Simulation summary

Calculations on ZrV (space group Pm3̄m, cubic) with MACE-MPA-0 (machine-learned potential) yield a ΔH_mix from the Im3̄m end members V and Zr of 153.5 meV atom⁻¹.